DFT results

Compound	Space group	Theory	Result
AgCuMnTe2	Cc	r2SCANh	net magnetic moment 0.0 μB per atom
monoclinic NiPO4	C2/c	r2SCAN meta-GGA	density 4.28 g/cm³; cohesive energy 5.00 eV/atom; states at Fermi level 0.085 per eV per atom
orthorhombic CdCr<sub>2</sub>Se<sub>3</sub>S	Imm2	r2SCAN meta-GGA	volume 22 Å³ per atom
trigonal Be<sub>3</sub>O(CN<sub>2</sub>)<sub>2</sub>	P3m1	r2SCAN meta-GGA	formation energy -0.9 eV per atom